{"formula": "InGaZnO4 (amorphous, quench rate = 3 K/ps)", "case": "Ga atom (bonded to 6 O; 4.00 Å from the defect) at an O vacancy (charge +2; the missing O was bonded to 2 In, 1 Ga and 1 Zn; nearest metals In at 2.0 Å, Zn at 2.1 Å, Ga at 2.3 Å, In at 2.8 Å and In at 2.8 Å)", "xc": "LAK on r2SCAN geometries", "remark": "such values missed their lab check; a learned potential made the glass; includes a lasting rearrangement of the glass", "⁷¹Ga NMR quadrupolar coupling parameter C_Q [MHz]": -14.2}